| compound | symmetry | case | theory | remark | energy of CO2's fragments side by side in RPBE [eV] |
|---|---|---|---|---|---|
| SrZn11 | I41/amd | (210) surface | RPBE | on (210), C next to Sr, O to Sr and Zn | 0.14 |
| Rh5Si3 | Pbam | (041) surface | RPBE | on (041), C next to Rh, O to Rh and Si | -0.15 |